DFT results

Be2PCl (space group I-42d, #122) was studied in DFT (r2SCAN), where its theoretical density equals 2.18 g/cm3 and its cohesive energy equals 3.74 eV atom⁻¹.